Within r²SCAN+rVV10, wurtzite Al0.75Sc0.25N co-doped with Zn (2.08% of cation sites) and Zr (2.08% of cation sites) (0 GPa, Al34Sc12ZrZnN48 quasirandom supercell, single configuration) (remark: this method missed its lab check) is found to have an electromechanical coupling coefficient k_t² of 15.6 %.
An O atom (bonded to 2 Ga and 1 Zn; 2.23 Å from the defect) at interstitial H (charge -1; as H on metal; nearest metals Zn at 1.8 Å, In at 1.8 Å, Ga at 2.5 Å, Ga at 3.1 Å and In at 3.2 Å) in amorphous phase of In-Ga-Zn-O with 2:2:1 cation stoichiometry was studied in r2SCAN meta-GGA (remark: such values missed their lab check; a learned potential made the glass; usually not the lowest form at this charge), where its nuclear quadrupole coupling constant C_Q of ¹⁷O equals 5.61 MHz and its electric-field-gradient (EFG) asymmetry η equals 0.80.
Within r²SCAN+rVV10, the ligand transfer F* + Hacac → acac* + HF, which hands acac to a top Zr atom (originally bonded to 6 F) on β-ZrF4(100) (1.54 nm² cell) is found to have an interatomic O-Zr distance in the activated complex (bond made by the reaction) of 2.17 Å, an interatomic H-F distance in the activated complex (bond made by the reaction) of 1.25 Å, an interatomic H-O distance in the activated complex (bond cleaved by the reaction) of 1.12 Å, an interatomic F-Zr distance in the activated complex (bond cleaved by the reaction) of 2.14 Å and a lower bound on the barrier's imaginary frequency along the reaction coordinate at the transition state of 587 cm⁻¹.
one Hf adatom on unsupported graphene with a tri-vacancy was studied in r²SCAN+rVV10 (remark: this method missed its lab check), where its depth of the deepest binding site below the free-atom energy (positive if bound) equals 9.66 eV, its ΔETS for atom permeation, referenced to the gas-phase atom equals -9.64 eV, its energy at the most stable site relative to bulk Hf equals -2.97 eV, its ΔETS for passing through the sheet (ref. bulk Hf) equals -2.95 eV, its energy relative to an adatom on the pristine sheet at its deepest site equals -8.02 eV and its energy at the top of the pass-through path measured from the adatom state on the pristine monolayer equals -8.00 eV.
Within scalar-relativistic r²SCAN, an isolated pair of neutral Lu and Au atoms (lowest electronic state found, spin-unrestricted) is found to have an excess of α over β electrons at an interatomic distance of 1.8 Å of 0.00, an excess of α over β electrons at an interatomic distance of 2 Å of 0.00 and an excess of α over β electrons at an interatomic distance of 2.2 Å of 0.00.
the gas-phase ligand exchange Pt(acac)2 + SiH2Cl2 → Pt(acac)Cl + SiH2ClOC(CH3)(CHC(CH3)(O)) (acac: acetylacetonate) was studied in transition-state theory with Eckart tunneling on r²SCAN-D4//ωB97X-D3(BJ) (remark: not checked against measurements), where its common logarithm of the high-pressure limiting rate coefficient in cm³ molecule⁻¹ s⁻¹ at 100 °C equals -31.1, its common logarithm of the high-pressure limiting rate coefficient in cm³ molecule⁻¹ s⁻¹ at 200 °C equals -27.7, its common logarithm of the high-pressure limiting rate coefficient in cm³ molecule⁻¹ s⁻¹ at 300 °C equals -25.4 and its common logarithm of the high-pressure limiting rate coefficient in cm³ molecule⁻¹ s⁻¹ at 400 °C equals -23.8.
Within ωB97M-V//ωB97X-D3(BJ), Cl⁺ elimination from AsHCl2⁺ in vacuum to yield AsHCl (remark: not checked against measurements) is found to have a dissociation energy D_0 of 6.12 eV.
Within PBE0-D3(BJ)//ωB97X-D3(BJ) (ωB97X-V for some structures), the homogeneous gas reaction in which Ru(C6H6) oxidatively adds SiH4 to afford RuH(C6H6)(SiH3) (remark: the same calculation in ωB97M-V missed its lab check on transition metals' reaction enthalpies) is found to have a heat of reaction ΔH at 298 K of -174.1 kJ mol⁻¹.
Within ωB97M-V//r²SCAN+rVV10, the reaction O-AlCl2* + H2O → O-AlCl(OH)* + HCl (co-reactant's ligand exchange; following O-H* + AlCl3 → O-AlCl2* + HCl; the grafted Al is bonded to one O and two OH of the surface) on hydroxyl-terminated α-Al2O3(0001), 15.3 bridging OH per nm² (A = 1.37 nm² per surface cell) (remark: not checked against measurements) is found to have an adsorption energy before reaction (negative if bound) of -0.73 eV and a reaction energy from separated reactants to separated products of 0.23 eV.
A Pt-for-Si substitution (Pt(Si)) in alpha-trisilicon tetranitride (P31c) (Wyckoff 6c, CN = 4 (N), d_avg = 1.74 Å) was studied in HSE06 hybrid DFT, where its lowest stable defect charge state equals -4 e.
Within optB86b-vdW on r²SCAN geometries, Cu in an interstitial position (Cu(i)) in tetragonal Ti2CN (I4_1/amd) (ordered alloy) (remark: not checked against measurements) is found to have an impurity formation energy of Cu with μ_Cu = E_bulk(Cu) of 6.63 eV.
the gas-phase dissociation AlMe(SH) → Al(SH) + CH3 was studied in r²SCAN-D4//ωB97X-D3(BJ) (remark: not checked against measurements), where its bond dissociation energy D_0 equals 1.85 eV.
a Ge dangling-bond site (backing atoms Ge, Ge, O) with incorporated fluorine in the vicinity of the interface of Al2O3 with (001)-oriented Ge (in the germanium layer, 0.2 Å away from interface 2 with Al2O3, bottom (001) face) was studied in HSE06 hybrid DFT (remark: one site in one model; the site was built around H, so may be tight; a lower structure may be missing; not checked against measurements), where its energy gain on capture of a free F atom (positive if bound) without change of the charge state 0 equals 4.12 eV, its BE relative to gas-phase atomic F (EF − EV = 0 in Ge, positive = favorable binding) equals 3.76 eV, its binding energy Eb with respect to a free F atom (EF at Ge mid-gap, Eb > 0 if bound) equals 3.94 eV and its F binding energy with respect to the isolated atom, Fermi energy at the conduction-band edge of Ge (positive if binding is favourable) equals 3.60 eV.
the B–B pair (neutral atoms, isolated) (lowest electronic state found, relative to the separated-atom limit) was studied in scalar-relativistic r²SCAN (remark: not checked against measurements), where its interatomic potential energy U(r) at r = 1.2 Å equals -0.800 eV and its interatomic potential energy U(r) at r = 1.3 Å equals -2.535 eV.
Within DFT (PBEsol), w-AlN:Sc with Sc at 16.7% of cation sites ((0001) growth plane, 0% biaxial strain, one quasi-random Al40Sc8N48 simulation cell, free of domain walls) (remark: not checked against measurements) is found to have an e33 of 2.08 C/m2, an e31 of -0.72 C/m2, an e15 of -0.30 C/m2 and an e31,f piezoelectric coefficient of a substrate-clamped film of -1.71 C/m2.
the gas-phase reaction Al(CH3CH(CH2)CH3)2Cl → Al(CH3CH(CH2)CH3)Cl + CH3CH(CH2)CH3 was studied in a collision-limit estimate on PBE0-D3(BJ) with Lindemann falloff (remark: not checked against measurements), where its decadic logarithm of the maximum rate coefficient in s⁻¹ at 300 °C in 100 Pa of N2 equals -7.9.
The reaction O-H* + Hf(NMe2)4 → O-Hf(NMe2)3* + HNMe2 (with further changes of bonds; Hf(NMe2)4 = tetrakis(dimethylamido)hafnium) on a-Si2N2O with mixed termination (1.7 NH2 + 3.4 OH + 3.4 NH per nm²) (A = 1.18 nm² per cell) was studied in r²SCAN+rVV10 (remark: one patch of a glass that a learned potential made; the slab has a lower form), where its H–N separation at the saddle point for the bond that forms equals 1.04 Å, its Hf–O separation at the saddle point for the bond that forms equals 2.85 Å, its O–H separation at the saddle point for the bond that breaks equals 1.72 Å, its Hf–N separation at the saddle point for the bond that breaks equals 2.35 Å, its lower bound for the imaginary normal-mode frequency of the first-order saddle point equals 38 cm⁻¹ and its zero-point energy of the transition state less that of the separated reactants equals 0.35 eV.
The etch step *Ga + *OH + HF(g) → *Ga-F + H2O(g) (HF turning OH into H2O) on hydroxylated β-Ga2O3(010), with 5.8 terminal OH and 5.8 bridging OH per nm² (simulation cell of 1.37 nm²) was studied in rev-vdW-DF2//r²SCAN+rVV10 (remark: not checked against measurements), where its reactant adsorption energy (negative if bound) equals -0.86 eV, its reaction energy from separated reactants to separated products equals -0.06 eV, its energy of reaction for the most favourable site examined, with reactants and products at infinite separation equals -0.39 eV and its ΔE (separated reactants → adsorbed products) equals -1.07 eV.
free-standing 2H-MoTe2 monolayer with Ti at the Te site was studied in rev-vdW-DF2 (remark: such values missed their lab check), where its transition level ε(+1/0) measured from the VBM equals -0.09 eV, its transition level ε(+1/0) measured down from the CBM equals 1.20 eV and its (+1/0) transition level referenced to vacuum equals -5.17 eV.
the gas-phase dissociation Nb(NMe2)5 → Nb(NMe2)4 + NMe2 was studied in ωB97M-V//ωB97X-D3(BJ) (remark: not checked against measurements), where its bond dissociation energy D_0 equals 2.07 eV.
orthorhombic La3Pd4Zn4 (Immm) (crystal structure from r²SCAN, cell edges a, b, c in order of increasing length) was studied in r²SCAN + Boltzmann transport with a constant mean free path (remark: this method missed its lab check; the bands' parts of the mean Hall coefficient nearly cancel, so unequal scattering could change even its sign), where its 295 K ordinary Hall coeff. (low field, B along a, − for electrons, + for holes) equals -2.99 ×10⁻¹⁰ m³/C, its low-field Hall coefficient R0 for H ∥ b at T = 295 K equals 0.017 ×10⁻¹⁰ m³/C, its weak-field ordinary Hall constant at 295 K for a c-axis field (positive if hole-like) equals -1.54 ×10⁻¹⁰ m³/C and its orientationally averaged weak-field ordinary Hall coefficient at 295 K equals -1.51 ×10⁻¹⁰ m³/C.
an isolated slab with 6 metal-atom layers built from bulk P42/nmc HfO2 in the (001) orientation (hkl for a 3.6 × 3.6 × 5.2 Å cell, adsorbate-free, in-plane cell optimized, areas quoted as cleaved) was studied in HSE06 on r²SCAN+rVV10 geometries (remark: not checked against measurements; the film left that phase as it relaxed, and what it became depends on the search; the k-mesh can miss a band edge), where its IP (average of both sides) equals 9.26 eV, its electron affinity averaged over both surfaces equals 3.41 eV and its theoretical band gap Eg (counting any surface states) equals 5.8 eV.
the gas-phase dissociative electron attachment e⁻ + Se(SiMe3) → Se⁻ + SiMe3 was studied in r²SCAN-D4//ωB97X-D3(BJ) (remark: not checked against measurements), where its thermochemical threshold Eth(0 K) equals 1.38 eV.
A surface Al atom (bonded to 3 N, and to F of the adsorbate; 0.1 Å below the adsorbate-free surface's top heavy atom) beside intact adsorbed SF6 on bare AlN(10-10) (coverage 1.08 per nm²) was studied in HSE06 ΔSCF on r²SCAN+rVV10 geometries (remark: its lab check passed, but had no case like this; at best metastable, as a reacted form is lower), where its Al 2p3/2 binding energy shift relative to the substrate peak equals 0.98 eV.